H interstitial in amorphous Ga2O3 (mean over samples) was studied in r2SCAN + transition-state theory (remark: a learned potential made the glass; the activation energy is too high, to judge by measurements), where its common logarithm of the defect's diffusion coefficient in cm² s⁻¹, charge state +1, 100 °C equals -17.8, its common logarithm of the defect's diffusion coefficient in cm² s⁻¹, charge state +1, 200 °C equals -14.4, its common logarithm of the defect's diffusion coefficient in cm² s⁻¹, charge state +1, 300 °C equals -12.2 and its common logarithm of the defect's diffusion coefficient in cm² s⁻¹, charge state +1, 400 °C equals -10.6.
Magnesium diffusing by the vacancy mechanism in hexagonal zirconium boride ZrB2 [P6/mmm, hexagonal] (substitutional on the Zr site, paired with V_Zr) was studied in r2SCAN, where its Q_B(Mg, TS) from Bader charge analysis equals 1.64 e, its Mg magnetic moment at the saddle point equals 0 Bohr magnetons, its transition-state relaxation volume equals 0.2 Å^3, its d_min(Mg-B) at the TS equals 2.38 Å and its d_min(Mg-Zr) at the TS equals 2.68 Å.
An H atom (neighbours In at 1.88 Å (which has 4 O), In at 1.98 Å (5 O); nearest O at 2.46 and 2.53 Å) at interstitial H (charge -1; as H on metal; nearest metals In at 1.9 Å, In at 2.0 Å, In at 2.6 Å, In at 3.2 Å and In at 3.5 Å) in amorphous indium-zinc oxide (1:1 In:Zn) was studied in r2SCAN (remark: such values missed their lab check, which had only other elements; a learned potential made the glass; usually not the lowest form at this charge), where its ²H NMR quadrupolar coupling parameter C_Q equals 0.036 MHz and its electric field gradient asymmetry parameter equals 0.59.
Within RPBE on r2SCAN geometries, Ir migration by the vacancy mechanism in W2C [P-31m] (on W's site, paired with a vacancy of W) (remark: not checked against measurements; activation energies built on it missed their lab check) is found to have a migration energy along [001] of 2.89 eV, an upper limit on the migration energy for diffusion in all three dimensions of 3.20 eV and a maximum saddle-point energy of the dopant-moving jumps, with the lowest dopant–vacancy pair as zero of 2.09 eV.
Within PBE0-D3(BJ)/SMD//B3LYP-D4, the aqueous cleavage of the Si-O bond of Si(OH)-O at a corner of the cube Si8O12, whose other corners bear H (a cluster model of SiO2) by acid hydrolysis with H3O⁺ (3 further explicit waters, etchant at 1 mol/L, associative path) (remark: this method missed its lab check; probably too high, as the hydronium must stay beside the bond) is found to have a ΔG(separated reactants → reactant complex) at 25 °C of 32.3 kJ mol⁻¹, a first transition-state free energy with respect to infinitely separated reactants (silicon–oxygen bond formation and hydrogen transfer, 25 °C) of 81.8 kJ mol⁻¹, a G(first intermediate, adduct) − G(separated reactants) at 25 °C of 82.0 kJ mol⁻¹, a relative Gibbs energy of the adduct INT2 (25 °C, separated reactants as zero) of 99.0 kJ mol⁻¹, a free energy of the third transition state (Si-O bond breaking) with respect to the isolated reactants at 25 °C of 100.8 kJ mol⁻¹ and a ΔG of the product complex vs. separated reactants (25 °C) of 44.5 kJ mol⁻¹.
Within optB88-vdW//rev-vdW-DF2, HCOOH(ads) → CHOH(ads) + O(ads) on chd-precovered (1.9 nm⁻²) Ru(0001) (1.59 nm² cell, chd: 1,3-cyclohexadiene) (remark: the same calculation in rev-vdW-DF2 missed its lab check on clean surfaces' barriers; any barrier to entering the layer is left out) is found to have an E_a,app (from the gas-phase reactant) of -0.15 eV.
Calcium on the bismuth site in rhombohedral Bi2Se3 (under the most favourable growth conditions for the dopant, Δμ_Ca = -4.65 eV and Δμ_Bi = -1.09 eV relative to the elemental phases) was studied in r2SCAN+rVV10 with HSE06 band edges (remark: not checked against measurements), where its E_f(q = +1, E_F = E_VBM) equals 1.48 eV, its E_f(q = -1, E_F = E_VBM) equals 0.74 eV and its formation energy with the Fermi level at midgap equals 0.33 eV.
Within HSE06, interstitial O near the interface of monoclinic ZrO2(001) on amorphous SiO2 (2.4 Å into the monoclinic ZrO2 from interface 1, bonded to 1 O at charge +2, bonded to 1 Si + 1 Zr at charge -2) (remark: one site in one model; the defect moves or rebonds away from this site; this method missed its lab check; includes rebonding) is found to have a configuration-coordinate difference ΔQ between the 0 and -2 charge states of 10.3 amu^½ Å.
the reactant complex of the gas-phase protolysis Co(tmeda)Cl2 + (CH3)3CNH2 → Co((CH3)3CNH)(tmeda)Cl + HCl (quartet; tmeda: tetramethylethylenediamine) was studied in ωB97X-D3(BJ), where its entropy change from the isolated reactants at 298 K and 1 bar equals -188.0 J/(mol K), its sum of Hirshfeld charges on the atoms of the first reactant equals -0.15 e and its integrated spin density on the atoms of reactant 1 equals 2.94.
A Zn atom (bonded to 5 O; 3.02 Å from the defect) at interstitial H (charge -1; as a hydroxyl; nearest metals Zn at 2.5 Å, Zn at 2.6 Å, Zn at 2.6 Å, In at 2.7 Å and In at 2.7 Å) in amorphous indium-zinc oxide (1:2 In:Zn) was studied in LAK on r2SCAN geometries (remark: such values missed their lab check; a learned potential made the glass; it may ionize in a larger cell; metals trap two of the electrons, and in HSE06 such forms are almost never as stable as charge +1; includes a lasting rearrangement of the glass), where its ⁶⁷Zn quadrupole coupling constant (C_Q) equals 12.4 MHz.
Cadmium diffusing by the vacancy mechanism in orthorhombic iridium silicide IrSi [Pnma, orthorhombic] (Si-substitutional, in a pair with V_Si, axes chosen so that c > a > b) was studied in optB86b-vdW on r2SCAN geometries (remark: not checked against measurements), where its impurity–vacancy binding energy (positive if attractive) equals 0.44 eV.
The band of the Si-O stretch of OH bonded to Si (the 3rd highest in wavenumber of 3 such; one mode per cell) at the reacting site after the step O-H* + Si(nPr)(OMe)3 → O-Si(OMe)3* + C3H8 on Q³ α-cristobalite SiO2(101) surface (4.9 SiOH nm⁻²) (A_cell = 1.6 nm²) was studied in r2SCAN+rVV10 (remark: such values missed their lab check in r2SCAN+rVV10; the product may have lower forms), where its band position (harmonic approximation) equals 910 1/cm and its harmonic vibrational frequency upon H-to-D isotopic substitution equals 913 1/cm.
An O atom (bonded to C) of intact adsorbed CO on clean (10-10) surface of β-Si3N4 (at a coverage of 0.76/nm²) was studied in HSE06 ΔSCF on r2SCAN+rVV10 geometries (remark: not checked against measurements; a bond of the surface opens; less sure, as electrons probably drifted into a level that the hole pulls down), where its O 1s core-level shift (CLS) from the line of O bound to C in gas-phase CO equals -5.34 eV.
Si3Ge (P-4m2) with N on 0.521% of the Si sites (1.9×10²⁰ cm⁻³) (ordered alloy, periodic array of neutral dopants, site beside 4 Si, at the undoped r2SCAN lattice, site symmetry m, no spin-orbit coupling) was studied in TASK on r2SCAN geometries (remark: not checked against measurements), where its energy shift of the top of the valence band on doping, with the cores of the host atoms lined up equals -0.004 eV, its retained spectral weight at the valence band maximum (VBM) equals 92 %, its N character of the VBM equals 0.5 %, its valence band edge spin splitting (minority minus majority) equals -0.015 eV, its ΔE_C on doping (host-core aligned) equals 0.006 eV and its conduction-band-edge spectral weight after doping equals 99 %.
InSb (space group F-43m) doped with 2.3×10²⁰ cm⁻³ Te occupying 1.56% of the Sb sublattice (non-SOC calculation, ordered array of charge-neutral dopants, undoped r2SCAN+rVV10 cell parameters) was studied in r2SCAN (remark: the same calculation in HSE06 missed its lab check), where its theoretical E_g(charged) − E_g(neutral) for the undoped host with as many extra electrons in jellium equals -0.001 eV.
the reaction Ir(cyclo[CCHCHCHCH])(cod)* → Ir(cod)* + cyclo[CCHCHCHCH]* on Ir(100) (cod: 1,5-cyclooctadiene) was studied in harmonic transition-state theory on rev-vdW-DF2 (remark: this method missed its lab check on barriers; an adsorbate's ring lies on the surface, and has nearly left its metal; only an estimate, as no saddle converged), where its log10 of the forward rate constant in s⁻¹ at 200 °C equals 9.3, its log10 of the forward rate constant in s⁻¹ at 300 °C equals 9.9 and its log10 of the forward rate constant in s⁻¹ at 400 °C equals 10.3.
the reaction Ni(EtCp)2* → Ni(EtCp)* + (EtCp)* on Ni(111) was studied in rev-vdW-DF2 (remark: this method missed its lab check; only an estimate, as no saddle converged), where its activation barrier relative to the adsorbed reactant equals 0.51 eV and its E_a,app (from the gas-phase reactant) equals -1.50 eV.
NH3-assisted hydrolysis of the Si–N bond in the silicon nitride cluster model Si(NH2)2F-N(SiH3)2 in aqueous solution (3 additional explicit water molecules, 1 M etchant, associative mechanism) was studied in LC-ωPBE-D3(BJ)/SMD//B3LYP-D4 (remark: this method missed its lab check), where its ΔG(separated reactants → reactant complex) at 25 °C equals 29.6 kJ mol⁻¹, its ΔG of TS1 for Si-O bond formation at 25 °C with respect to the separate reactants equals 48.7 kJ mol⁻¹, its G(first intermediate, adduct) − G(separated reactants) at 25 °C equals 36.5 kJ mol⁻¹, its relative Gibbs energy of the adduct INT2 (25 °C, separated reactants as zero) equals 26.1 kJ mol⁻¹, its Gibbs energy of the third reaction intermediate (adduct) minus the summed Gibbs energies of the individual reactants at 25 °C equals -13.5 kJ mol⁻¹ and its free energy ΔG of the fourth reaction intermediate referenced to infinitely separated reactants (adduct, 25 °C) equals 31.6 kJ mol⁻¹.
Within RPBE on rescaled r2SCAN geometries, F trapped at a vacancy in Pd [Fm-3m] (remark: not checked against measurements; run without spin, though r2SCAN would give the crystal moments) is found to have a log10 of the vacancy-to-host-atom ratio at which half of the fluorine is trapped at 100 °C of -32.0, a log10 of the vacancy-to-host-atom ratio at which half of the fluorine is trapped at 400 °C of -18.7 and a log10 of the vacancy-to-host-atom ratio at which half of the fluorine is trapped at 800 °C of -12.5.
the gas-phase silylation Ni(dmap)2 + Si2H6 → Ni(SiH3)(dmap) + SiH3OCH(CH2N(CH3)2)(CH3) (dmap: 1-dimethylamino-2-propoxide) was studied in ωB97X-D3(BJ), where its r(Ni–Si) for the bond formed in the first product equals 2.36 Å, its Mayer bond order of the new Ni-Si bond in the first product equals 0.93, its charge on Ni in the first product from Hirshfeld population analysis equals 0.25 e, its r(Si–O) for the bond formed in the second product equals 1.66 Å, its MBO of the newly formed Si–O bond in product 2 equals 1.21 and its Hirshfeld (stockholder) charge on the second product's Si atom equals 0.32 e.
The reaction Si-C + HCl → Si-Cl + H-C of one molecule with one Si-C bond in amorphous SiOCN containing 11 atomic percent hydrogen (modeled as Si40O40N18C10H14) (at one 1.88 Å bond picked as typical, with the attacked Si bonded to 2 O, 1 N and 1 C, and the leaving C to 4 Si at angles of 105°, 111° and 122° to the bond, at the transition state) was studied in r2SCAN+rVV10 (remark: the glass is a bond-switching model; the highest of 2 saddles; a higher saddle may lie on the way), where its net charge on the attacked Si by Bader partitioning equals 3.05 e, its Bader charge of the leaving carbon equals -1.92 e, its AIM charge on the chlorine atom from the reactant molecule equals -0.74 e and its Bader charge of the transferred hydrogen equals -0.13 e.
the surface reaction Ti(CH2)(CH3)* → Ti(CH3)* + CH2* on C54 TiSi2(131) (Si/Ti termination, a < b < c setting) was studied in r2SCAN+rVV10//rev-vdW-DF2 (remark: this method puts whole depositions too far uphill), where its reaction energy with each species adsorbed separately equals 0.30 eV.
An In atom (bonded to 6 O; 2.69 Å from the defect) at interstitial H (charge +1; as a hydroxyl; nearest metals Ga at 2.4 Å, In at 2.7 Å, Ga at 3.0 Å, Zn at 3.1 Å and Ga at 3.4 Å) in amorphous 1:4:1 indium-gallium-zinc oxide was studied in r2SCAN (remark: such values missed their lab check, which had only other elements; a learned potential made the glass; the sign means little, as η is near 1), where its ¹¹⁵In quadrupolar coupling constant C_Q equals -131 MHz and its electric field gradient asymmetry parameter equals 0.95.
An O atom (bonded to 1 Ga and 2 Zn; 2.93 Å from the defect) at an O vacancy with one H 3.1 Å away (charge -1; as H on metal; the missing O was bonded to 2 Ga and 1 Zn; the metals nearest to the vacant site are In at 1.8 Å, Zn at 2.1 Å, Ga at 2.7 Å, In at 3.0 Å and Ga at 3.1 Å) in amorphous 1:1:2 indium-gallium-zinc oxide was studied in r2SCAN (remark: such values missed their lab check; a learned potential made the glass; it may ionize in a larger cell; metals trap two of the electrons, and in HSE06 such forms are almost never as stable as charge +1; the sign means little, as η is near 1), where its ¹⁷O C_Q equals -4.23 MHz and its electric field gradient asymmetry parameter equals 0.94.
Within LAK on r2SCAN geometries, an O atom (bonded to 2 In and 1 Ga; 3.31 Å from the defect) at an O vacancy holding two H (charge +2; as one H on metal and a hydroxyl; the missing O was bonded to 3 Ga; nearest metals Ga at 2.0 Å, Ga at 2.1 Å, Ga at 2.3 Å, Ga at 2.8 Å and Ga at 3.1 Å) in amorphous indium-gallium oxide (1:2 In:Ga) (remark: such values missed their lab check; a learned potential made the glass) is found to have a ¹⁷O C_Q of 6.15 MHz.
Ni(PF3)4 adsorbed on the mixed nickel/silicon-terminated (111) face of NiSi already covered with 5.2 chlorine atoms per square nanometer (lateral cell area: 1.54 nm²) was studied in optB88-vdW//rev-vdW-DF2 (remark: the same calculation in rev-vdW-DF2 missed its lab check on clean surfaces; the search may have missed a lower arrangement of the layer), where its ΔE_ads (negative for stable adsorption) equals -0.77 eV and its adsorption energy difference from the bare surface (positive if weaker) equals -0.03 eV.
An ordered monolayer of the amine C10H6F17N (R-NH2 → RNH2*, R = 1H,1H,2H,2H-perfluorodecyl) on clean Al(111) (coverage 2.42 molecules nm⁻², 1 per surface cell) was studied in rev-vdW-DF2, where its number of gauche defects in the tails equals 0 per cell, its ⟨N_bonds⟩ (molecule–surface) equals 1 per molecule and its adsorbate nitrogen to surface aluminum bond length equals 2.15 Å.
the dissociation of adsorbed HCOOH to adsorbed HCO and OH on the Mo(321) surface with N(CH3)2 preadsorbed at a coverage of 3.6 nm⁻² (lateral cell area: 1.11 nm²) was studied in harmonic transition-state theory on optB88-vdW//rev-vdW-DF2 (remark: the same calculation in rev-vdW-DF2 missed its lab check on clean surfaces' barriers; any barrier to entering the layer is left out; only an estimate, as no saddle converged), where its decadic logarithm of the reactive sticking coefficient at 300 °C in the absence of blocking by the layer equals 0.0.
the conversion of adsorbed CH2CH(CH)O and adsorbed oxygen into adsorbed CHCH(CH)O and adsorbed OH on Rh(100) was studied in rev-vdW-DF2, where its r(C···H) of the scissile bond in the transition structure equals 1.44 Å, its transition-state H–O distance for the bond being formed equals 1.24 Å, its rigid-slab imaginary frequency at the first-order saddle point, given as a positive number equals 1598 1/cm, its net Bader charge of the adsorbate at the transition state equals -1.27 e and its zero-point energy contribution to the forward activation barrier equals -0.15 eV.
Within ωB97X-D3(BJ), an intermediate of the gas-phase protolysis Ru(C2H5)Cp(CO)2 + CH3CH(CH3)OH → Ru(CH3CH(CH3)O)Cp(CO)2 + C2H6 (singlet, in which the incoming O or N is bound to a CO's carbon, off the path) is found to have an interatomic distance R(Ru-C) for the bond cleaved during the reaction of 2.58 Å, a Ru-C Mayer bond order (bond broken by the reaction) of 0.25, an interatomic distance R(H-O) for the bond cleaved during the reaction of 2.37 Å, a H-O Mayer bond order (bond broken by the reaction) of 0.00, a Ru-O internuclear distance for the bond formed in going from reactants to products of 2.88 Å and a MBO of the Ru–O bond that forms in the reaction of 0.00.
A primary knock-on tungsten atom in tungsten selenide WSe2 (2H, PKA with 6 Se neighbours, 150 atoms, T = 0 K, r2SCAN+rVV10 lattice, direction [-0.32 1 -0.68 -0.47], 16° from the closest bond vector, passing 0.7 Å from the Se atom 2.4 Å ahead) was studied in r2SCAN molecular dynamics (remark: not checked against measurements), where its stored energy E_stored of the relaxed displacement damage from a primary knock-on atom of 29.7 eV equals 8.57 eV, its stored energy E_stored of the relaxed displacement damage from a primary knock-on atom of 39.1 eV equals 14.10 eV and its stored energy E_stored of the relaxed displacement damage from a primary knock-on atom of 42.8 eV equals 6.83 eV.
Within RPBE-D3//r2SCAN+rVV10, CHF3 adsorbed on bare bixbyite Y2O3(111) (coverage 0.52 per nm², intact) (remark: not checked against measurements) is found to have a binding energy to the surface (negative if bound) of -0.49 eV.